Simulation summary

Crystal, Symmetry, System, Method, Remark, Average electron effective mass [m_e]
triclinic Ba2 Cd2 O16 S3 Se1, P1, -, DFT-r2SCAN, -, 0.70
orthorhombic Ge1 I3 In1, Cmcm, -, DFT-r2SCAN, -, 0.33
BaSrS12, C2, -, DFT (LDA), -, 0.82
monoclinic Ba5 O6 Sr1, C2/m, -, DFT-r2SCAN, doubtful, 0.51
Au4In4Te3Se5, P1, -, DFT-r2SCAN, -, 0.36
YLuSb2O8, C2, -, DFT-r2SCAN, -, 0.39
tetragonal Bi2 Br1 Cl1 O8 Sb4, I4/mmm, -, DFT (LDA), -, 0.28
tetragonal Cs4 O4 Rh1, I4/m, -, WC, not the ground state, 2.69
tetragonal Ba1 Ca3 Se4, P4/mmm, -, DFT-PBEsol, -, 0.39
orthorhombic Hf1 Mn2 O8 W1, Cmmm, -, PBEsol+SOC, not the ground state; doubtful: the gap is so narrow that the bands may be inverted, 1.55
rhombohedral In1 O3 Sb1, R3m, -, DFT-r2SCAN, -, 0.47
rhombohedral Mg1 P1 Se3, R-3, "nanosheet, 2-layer slab", rVV10, doubtful: two programs disagree under rVV10, 0.40
BeCdHgS3, P3m1, -, vdW-DF3-opt1, -, 0.12
monoclinic La8 S9 Te3, C2, -, DFT-PBEsol, -, 0.74
monoclinic Pb5 S1 Se3 Te1, Cm, -, mBEEF, doubtful, 0.16
monoclinic Ga1 In3 S2 Se1 Te1, Pm, -, TASK, -, 0.37
rhombohedral P1 S3 Sn1, R-3, "nanosheet, 1 layer thick", rev-vdW-DF2, -, 0.77
monoclinic Ca1 Rb2 S4 Zn2, C2/m, -, DFT (LDA), -, 0.25
Rb3K2AgSb2, R-3m, -, MS-B86bl, -, 0.21
cubic Ca1 Se4 Sr3, Pm-3m, -, DFT-r2SCAN, -, 0.40
monoclinic Al1 Ga4 N3 P2, C2, -, DFT-r2SCAN, -, 0.17
monoclinic Br2 Cl2 H2 Li1 Rb1, C2, -, DFT-PBEsol, -, 0.41
triclinic Al1 As2 Ga3 P1 Sb1, P1, -, optB88-vdW, -, 0.03
rhombohedral Bi2 Mg1 Te4, R-3m, "nanosheet, 1 layer thick", r²SCAN+D3(BJ), doubtful, 0.12
orthorhombic Cl1 S1 Sc1, Pmmn, "nanosheet, 2-layer slab", rev-vdW-DF2, doubtful, 0.81
monoclinic Cr1 Fe1 O6 Sr4, C2/m, -, DFT-r2SCAN, "not the ground state; doubtful: the run may have ended in a false, metastable or unconverged electronic or spin state", 1.12
triclinic Al1 Ca2 Cr1 F10, P-1, -, DFT-r2SCAN, doubtful, 7.90
monoclinic Mo2 S1 Se2 Te1, Cm, "nanosheet, 1 layer thick", r²SCAN+D3(BJ), -, 0.60
Cu4Al3GaO8, C2/m, -, DFT-r2SCAN, -, 0.63
orthorhombic Br1 Cs4 H3, Pmmm, -, DFT (LDA), doubtful, 0.57
InMnF3, C2/m, -, DFT-PBEsol, not the ground state; doubtful: it relaxed to a cell whose proportions differ from the given one's by over 8%, 0.53
monoclinic O3 Pd1 Se1, C2/m, "nanosheet, 1 layer thick", rVV10, doubtful: the gap is so narrow that the bands may be inverted, 0.87